Computed values

formula	method	closest Ru contact distance at the base of the step [Å]	QTAIM charge at the foot of the step [e]	size of the Hirshfeld local spin moment at the step foot [Bohr magnetons]
a single Ti adatom at an A step (with a square microfacet) of Ru(0001)	DFT-PBEsol	2.42	1.12	0.00